First-principles data

| crystal | symmetry | system | method | remark | E_f [eV] |
|---|---|---|---|---|---|
| In2Ga5Sb7 | P1 | neutral Ga vacancy (site 5 of 5), 28-atom cell, from the pure elements | PET-MAD-S 1.6 (machine-learned potential) | - | 2.38 |
| Al4Pt2TaTi | Pmm2, #25 | neutral Ti monovacancy, 32-atom cell, μ_i = μ_i(pure element) | PET-OMAD-S (machine-learned potential) | - | 1.44 |
| GeSi3C | R-3m, #166 | neutral Si antisite on the C site, 40-atom cell, μ_i = μ_i(pure element) | PBEsol | - | -1.88 |
| SnRuMg2 | P6_3/mmc, #194 | neutral Sn antisite on the Mg site, 32-atom cell, μ_i = μ_i(pure element) | PET-OMAD-S (machine-learned potential) | - | -0.38 |
| ZnPdLa2 | P2_1/m, #11 | neutral Zn monovacancy, 32-atom cell, μ_i = μ_i(pure element) | PET-OMat-S (machine-learned potential) | - | 0.87 |
| MnHfF6 | Fm-3m | neutral Hf-on-Mn antisite, 32-atom cell, from the pure elements | PBEsol | - | 0.45 |
| Mo2WTaC4 | P3m1, #156 | neutral Ta monovacancy, 32-atom cell, μ_i = μ_i(pure element) | PET-OMat-S (machine-learned potential) | - | 4.95 |
| SnSiGe2 | Amm2 | neutral Ge-on-Sn antisite (next to 4 Ge), 32-atom cell, from the pure elements | r2SCAN | - | -0.02 |
| PbPdF6 | R-3m, #166 | neutral H in an interstitial position, 32-atom cell, μ_i = μ_i(pure element) | r2SCAN | - | -0.25 |
| SnZr5Sb2 | C2/c, #15 | neutral Zr monovacancy (site 1 of 3), 32-atom cell, μ_i = μ_i(pure element) | PET-MAD-S 1.6 (machine-learned potential) | - | 2.14 |
| Al6PAs3Sb2 | Pm | neutral Sb vacancy (site 2 of 2), 24-atom cell, from the pure elements | PBEsol | - | 3.03 |
| CrMgF6 | P312, #149 | neutral F monovacancy, 24-atom cell, μ_i = μ_i(pure element) | PBEsol | - | 2.99 |
| Y8P3S4 | C2/m, #12 | neutral Y monovacancy (next to 3 P and 3 S), 30-atom cell, μ_i = μ_i(pure element) | PET-MAD-S 1.6 (machine-learned potential) | - | 3.28 |
| FeRu2HfC | P4/mmm, #123 | neutral Fe monovacancy, 30-atom cell, μ_i = μ_i(pure element) | vdW-DF-cx | doubtful: it includes the strain energy of another functional's geometry | 2.22 |
| ZnHg4Cd3Te8 | Pm, #6 | neutral Te antisite on the Hg site (site 2 of 4), 32-atom cell, μ_i = μ_i(pure element) | r2SCAN | - | 1.59 |
| MnHfAs2O8 | I-4m2 | neutral As vacancy (site 1 of 2), 36-atom cell, from the pure elements | HSE06 | not the ground state; doubtful: it includes the strain energy of another functional's geometry | 9.28 |